[r2SCAN+rVV10] BiLuTe3 [R-3m]: net spin moment = 0.00 μB per atom
[r²SCAN] Sn2Cu2Sr [C2/m]: net spin moment = 0.00 μB per atom
[r²SCAN] La2Ti3O9 [Pmmm]: net spin moment = 0.00 μB per atom
[r²SCAN] Rh7Fe [Fm-3m]: net spin moment = 0.00 μB per atom
[r2SCAN+rVV10] Hg3Ca [P63/mmc]: net spin moment = 0.00 μB per atom
[r²SCAN] MnCa48Ge7O64 [Fm-3m] (remark: the magnetic order is undecided): net spin moment = 0.03 μB per atom
[r2SCAN+U] Mn2Li2Si4O11 [P-1] (remark: the magnetic order is undecided): net spin moment = 0.00 μB per atom
[GGA-PBEsol] Sc2WC2 [C2/c]: net spin moment = 0.00 μB per atom